Calculated properties

heavily germanium-doped GaP (F-43m, 1.5×10²¹ dopant atoms/cm³ on 6.25% of the gallium sites), periodically doped with neutral impurities, r2SCAN cell parameters from before doping, excluding SOC by r2SCAN (remark: not checked against measurements; the mass is rough, as the band is strongly mixed) => zone-folding-corrected Fermi velocity ratio vF(doped)/vF(undoped band) 0.93
heavily doped InSb (F-43m) with 6.25% substitution of In by Cd ([Cd] = 9.0×10²⁰ cm⁻³), regular array of uncharged dopant atoms, r2SCAN+rVV10-optimized cell of the undoped host, spin-orbit effects omitted by LAK on r2SCAN geometries (remark: not checked against measurements) => zone-folding-corrected Fermi velocity ratio vF(doped)/vF(undoped band) 1, fraction of spectral weight remaining in the unfolded band at the Fermi surface (FS) 89 %, Cd character of the band at the Fermi surface 3.0 %, pre-doping band weight on the replaced atom at EF 1.4 %
anatase TiO2 (I41/amd) with H on 3.12% of the O sites (1.8×10²¹ cm⁻³), periodic array of neutral dopants, at the undoped r2SCAN lattice, no spin-orbit coupling by LAK on r2SCAN geometries (remark: not checked against measurements) => zone-folding-corrected Fermi velocity ratio vF(doped)/vF(undoped band) 0.86, fraction of spectral weight remaining in the unfolded band at the Fermi surface (FS) 93 %, H character of the band at the Fermi surface 0.0 %, pre-doping band weight on the replaced atom at EF 0.1 %
ZnTe (F-43m) with Cl on 1.56% of the Te sites (2.8×10²⁰ cm⁻³), periodic array of neutral dopants, at the undoped r2SCAN+rVV10 lattice, no spin-orbit coupling by r2SCAN (remark: not checked against measurements) => zone-folding-corrected Fermi velocity ratio vF(doped)/vF(undoped band) 0.98, fraction of spectral weight remaining in the unfolded band at the Fermi surface (FS) 96 %, Cl character of the band at the Fermi surface 1.1 %, pre-doping band weight on the replaced atom at EF 0.7 %
heavily selenium-doped GaP (F-43m, 1.5×10²¹ dopant atoms/cm³ on 6.25% of the phosphorus sites), periodically doped with neutral impurities, r2SCAN cell parameters from before doping, excluding SOC by TASK on r2SCAN geometries (remark: not checked against measurements) => zone-folding-corrected Fermi velocity ratio vF(doped)/vF(undoped band) 1.01, fraction of spectral weight remaining in the unfolded band at the Fermi surface (FS) 91 %, Se character of the band at the Fermi surface 4.1 %, pre-doping band weight on the replaced atom at EF 2.5 %
GaSb (F-43m) with Cd on 3.12% of the Ga sites (5.5×10²⁰ cm⁻³), periodic array of neutral dopants, at the undoped r2SCAN+rVV10 lattice, no spin-orbit coupling by TASK on r2SCAN geometries (remark: not checked against measurements) => zone-folding-corrected Fermi velocity ratio vF(doped)/vF(undoped band) 0.98, fraction of spectral weight remaining in the unfolded band at the Fermi surface (FS) 91 %, Cd character of the band at the Fermi surface 2.3 %, pre-doping band weight on the replaced atom at EF 0.7 %
heavily lithium-doped ZnSe (F-43m, 1.4×10²¹ dopant atoms/cm³ on 6.25% of the zinc sites), periodically doped with neutral impurities, r2SCAN cell parameters from before doping, excluding SOC by HSE06 on r2SCAN geometries (remark: not checked against measurements) => zone-folding-corrected Fermi velocity ratio vF(doped)/vF(undoped band) 0.95, fraction of spectral weight remaining in the unfolded band at the Fermi surface (FS) 93 %, Li character of the band at the Fermi surface 0.9 %, pre-doping band weight on the replaced atom at EF 1.2 %
heavily copper-doped ZnTe (F-43m, 1.1×10²¹ dopant atoms/cm³ on 6.25% of the zinc sites), regular array of uncharged dopant atoms, r2SCAN+rVV10-optimized cell of the undoped host, spin-orbit effects omitted by r2SCAN (remark: not checked against measurements; the mass is rough, as the band is strongly mixed) => zone-folding-corrected Fermi velocity ratio vF(doped)/vF(undoped band) 0.94
GaN (P63mc) at a doping level of 2.7×10²¹ cm⁻³ (6.25% substitution of Ga by Zr), periodically doped with neutral impurities, r2SCAN cell parameters from before doping, excluding SOC by LAK on r2SCAN geometries (remark: not checked against measurements; dopant states pin the Fermi level, so the carrier count is an estimate) => band velocity relative to the undoped band's (corrected for the array's band folding, conduction band, at the level that 0.5 electrons per dopant would reach) 0.96, spectral weight kept by the unfolded band (conduction band, at the level that 0.5 electrons per dopant would reach) 85 %, share of the band on Zr (conduction band, at the level that 0.5 electrons per dopant would reach) 5.4 %, share of the band on the replaced atom before doping (conduction band, at the level that 0.5 electrons per dopant would reach) 2.3 %
wurtzite CdS (P63mc) with In on 1.39% of the Cd sites (2.8×10²⁰ cm⁻³), periodic array of neutral dopants, at the undoped r2SCAN+rVV10 lattice, no spin-orbit coupling by r2SCAN (remark: not checked against measurements) => zone-folding-corrected Fermi velocity ratio vF(doped)/vF(undoped band) 0.97, fraction of spectral weight remaining in the unfolded band at the Fermi surface (FS) 92 %, In character of the band at the Fermi surface 6.0 %, pre-doping band weight on the replaced atom at EF 0.7 %
Zn2SnO4 (P4122), with 6.25% of Zn replaced by W (1.5 × 10^21 cm^-3), periodic neutral impurity centers of point group 2, first coordination shell of 6 O, pristine r2SCAN lattice vectors, non-SOC calculation by TASK on r2SCAN geometries (remark: not checked against measurements) => zone-folding-corrected Fermi velocity ratio vF(doped)/vF(undoped band) 0.97, fraction of spectral weight remaining in the unfolded band at the Fermi surface (FS) 97 %, W character of the band at the Fermi surface 2.3 %, pre-doping band weight on the replaced atom at EF 0.9 %
heavily doped CdTe (F-43m) with 3.12% substitution of Cd by Na ([Na] = 4.5×10²⁰ cm⁻³), regular array of uncharged dopant atoms, r2SCAN+rVV10-optimized cell of the undoped host, spin-orbit effects omitted by HSE06 on r2SCAN geometries (remark: not checked against measurements) => zone-folding-corrected Fermi velocity ratio vF(doped)/vF(undoped band) 0.96, fraction of spectral weight remaining in the unfolded band at the Fermi surface (FS) 94 %, Na character of the band at the Fermi surface 0.1 %, pre-doping band weight on the replaced atom at EF 0.5 %
heavily antimony-doped InP (F-43m, 1.2×10²¹ dopant atoms/cm³ on 6.25% of the phosphorus sites), regular array of uncharged dopant atoms, r2SCAN+rVV10-optimized cell of the undoped host, spin-orbit effects omitted by LAK on r2SCAN geometries (remark: not checked against measurements) => relative conduction band velocity at EF assuming one electron per dopant (doped over undoped, with the dopant-array band-folding correction) 1.02, Bloch spectral weight of the unfolded CB where EF would lie if each dopant donated one electron 86 %, Sb-derived fraction of the conduction band (CB) at the nominal Fermi level for one electron per impurity 1.4 %, host CB weight on the substitution site before doping (at EF for one electron per dopant) 2.6 %
heavily doped BP (F-43m) with 1.56% substitution of P by Te ([Te] = 6.7×10²⁰ cm⁻³), periodically doped with neutral impurities, r2SCAN cell parameters from before doping, excluding SOC by TASK on r2SCAN geometries (remark: not checked against measurements) => zone-folding-corrected Fermi velocity ratio vF(doped)/vF(undoped band) 1, fraction of spectral weight remaining in the unfolded band at the Fermi surface (FS) 99 %, Te character of the band at the Fermi surface 3.0 %, pre-doping band weight on the replaced atom at EF 1.0 %
InGaZnO4 in the R3m structure with 11.1% V occupancy of the Zn positions (dopant density 1.4×10²¹ cm⁻³), Ga/Zn layer-ordered crystal, periodic neutral dopants, pristine r2SCAN cell, no SOC by LAK on r2SCAN geometries (remark: not checked against measurements) => zone-folding-corrected Fermi velocity ratio vF(doped)/vF(undoped band) 0.98, fraction of spectral weight remaining in the unfolded band at the Fermi surface (FS) 97 %, V character of the band at the Fermi surface 1.8 %, pre-doping band weight on the replaced atom at EF 0.9 %
InGaZnO4 in the R3m structure with 11.1% Se occupancy of the Ga positions (dopant density 1.4×10²¹ cm⁻³), crystal with separate Ga and Zn layers, neutral dopants in a periodic supercell, undoped r2SCAN lattice parameters, Cs site symmetry, without SOC by TASK on r2SCAN geometries (remark: not checked against measurements; another form is close in energy, and other methods may prefer it) => relative conduction band velocity at EF assuming one electron per dopant (doped over undoped, with the dopant-array band-folding correction) 0.93, Bloch spectral weight of the unfolded CB where EF would lie if each dopant donated one electron 84 %, Se-derived fraction of the conduction band (CB) at the nominal Fermi level for one electron per impurity 2.9 %, host CB weight on the substitution site before doping (at EF for one electron per dopant) 2.1 %
SnO2 (P42/mnm) at a substitutional S doping level of 5.7×10²⁰/cm³ (1.04% of O positions), neutral dopant superlattice, lattice fixed at the undoped r2SCAN value, Cs site, without SOC by TASK on r2SCAN geometries (remark: not checked against measurements; another form is close in energy, and other methods may prefer it) => relative conduction band velocity at EF assuming one electron per dopant (doped over undoped, with the dopant-array band-folding correction) 0.99, Bloch spectral weight of the unfolded CB where EF would lie if each dopant donated one electron 99 %, S-derived fraction of the conduction band (CB) at the nominal Fermi level for one electron per impurity 0.7 %, host CB weight on the substitution site before doping (at EF for one electron per dopant) 0.5 %
c-SrTiO3:F (Pm-3m) with F_O on 2.08% of O sites, 1.0×10²¹ cm⁻³, periodically doped with neutral impurities, r2SCAN cell parameters from before doping, excluding SOC by TASK on r2SCAN geometries (remark: not checked against measurements; forms that distort the whole host were lower) => zone-folding-corrected Fermi velocity ratio vF(doped)/vF(undoped band) 0.97, fraction of spectral weight remaining in the unfolded band at the Fermi surface (FS) 98 %, F character of the band at the Fermi surface 0.0 %, pre-doping band weight on the replaced atom at EF 0.0 %
GaN (P63mc) at a doping level of 1.2×10²¹ cm⁻³ (2.78% substitution of Ga by Sc), periodically doped with neutral impurities, r2SCAN cell parameters from before doping, excluding SOC by LAK on r2SCAN geometries (remark: not checked against measurements) => relative conduction band velocity at EF assuming one electron per dopant (doped over undoped, with the dopant-array band-folding correction) 0.99, Bloch spectral weight of the unfolded CB where EF would lie if each dopant donated one electron 97 %, Sc-derived fraction of the conduction band (CB) at the nominal Fermi level for one electron per impurity 1.1 %, host CB weight on the substitution site before doping (at EF for one electron per dopant) 1.0 %
Si3Ge (P-4m2) with Tl on 12.5% of the Ge sites (1.5×10²¹ cm⁻³), ordered alloy, periodic array of neutral dopants, at the undoped r2SCAN lattice, no spin-orbit coupling by r2SCAN (remark: not checked against measurements; the mass is rough, as the band is strongly mixed) => zone-folding-corrected Fermi velocity ratio vF(doped)/vF(undoped band) 0.99
W-doped InGaZnO4 (R3m, 6.25% of Ga sites, 7.7×10²⁰ cm⁻³), Ga and Zn in separate layers, periodic neutral dopants, undoped r2SCAN lattice, site symmetry 3m, no SOC by TASK on r2SCAN geometries (remark: not checked against measurements; another form is close in energy, and other methods may prefer it) => zone-folding-corrected Fermi velocity ratio vF(doped)/vF(undoped band) 0.98, fraction of spectral weight remaining in the unfolded band at the Fermi surface (FS) 98 %, W character of the band at the Fermi surface 1.2 %, pre-doping band weight on the replaced atom at EF 1.1 %
heavily doped GaSb (F-43m) with 1.56% substitution of Ga by Mg ([Mg] = 2.7×10²⁰ cm⁻³), regular array of uncharged dopant atoms, r2SCAN+rVV10-optimized cell of the undoped host, spin-orbit effects omitted by r2SCAN (remark: not checked against measurements) => zone-folding-corrected Fermi velocity ratio vF(doped)/vF(undoped band) 0.97, fraction of spectral weight remaining in the unfolded band at the Fermi surface (FS) 97 %, Mg character of the band at the Fermi surface 0.3 %, pre-doping band weight on the replaced atom at EF 0.4 %
P-4m2 Si3Ge with 1.9×10²⁰ Sb atoms/cm³ occupying 1.56% of the Ge positions, neutral dopants arranged periodically in an ordered alloy, fixed undoped r2SCAN cell, without spin-orbit interaction by TASK on r2SCAN geometries (remark: not checked against measurements) => zone-folding-corrected Fermi velocity ratio vF(doped)/vF(undoped band) 1.01, fraction of spectral weight remaining in the unfolded band at the Fermi surface (FS) 96 %, Sb character of the band at the Fermi surface 2.3 %, pre-doping band weight on the replaced atom at EF 0.6 %